DFT results

[HSE] Al2CaLi2O2N2 (P4_2/m): total magnetic moment per atom = 0.0 μ_B/atom
[r²SCAN] Hf24PbSi7O64 (P1): total magnetic moment per atom = 0.0 μ_B/atom
[r²SCAN] calcium tantalum carbide (Ca2Ta2C3) (C2/m) (remark: the magnetic order is undecided): total magnetic moment per atom = 0.1 μ_B/atom
[r²SCAN] TaCu2AgTe2S2 (I-4m2): total magnetic moment per atom = 0.0 μ_B/atom
[r²SCAN] Pd3ThS4 (Pm-3n): total magnetic moment per atom = 0.0 μ_B/atom
[r²SCAN] palladium oxide (Pd2O3) (Cmmm): total magnetic moment per atom = 0.0 μ_B/atom
[GGA-PBEsol] yttrium scandium silicide (Y2ScSi2) (P4/mbm): total magnetic moment per atom = 0.0 μ_B/atom
[r²SCAN] Ni16CuSn4PTeSe (I4mm) (remark: the magnetic order is undecided): total magnetic moment per atom = 0.0 μ_B/atom
[r2SCAN+rVV10] gold gallium sulfide (AuGaS2) (Ibam): total magnetic moment per atom = 0.0 μ_B/atom
[r²SCAN] gallium rhodium oxide (Ga3RhO6) (C2/m): total magnetic moment per atom = 0.0 μ_B/atom
[r²SCAN] MgCuAsO4 (Cmcm): total magnetic moment per atom = 0.0 μ_B/atom
[r²SCAN] TlSbO2 (C2/c): total magnetic moment per atom = 0.0 μ_B/atom